Simulation summary

Q: What does optB86b-vdW give for Fe2Pt3Pd7 (C2/m)?
A: The magnetization M is 0.77 μB per atom.

Task: estimate the DFT-HSE06 result for Ag2FeSe2O6 (R-3m) (remark: not the ground state).
Answer: magnetization M 0.36 μB per atom